compound & space group & functional & result \\
\hline
orthorhombic calcium bromide chloride (CaBrCl) & #62 & r2SCAN+rVV10 & calculated density 3.14 g/cm3; cohesive energy per atom 4.21 eV per atom \\
tetragonal Rh8Mo5Mg7 & #123 & r2SCAN & flat-surface solar absorptance 34 %; localized surface plasmon resonance quality factor −ε1/ε2 at 633 nm 0.41; optical reflectivity at a wavelength of 633 nm 62 %; visible light transmission (VLT) at 10 nm film thickness 24 %; polarization contrast in reflectance at 633 nm 3 points; ωp,mid/ωp,max (principal values) 1 \\